Within AM05, BiZnP (I212121) is found to have a formation energy of 0.07 eV/atom.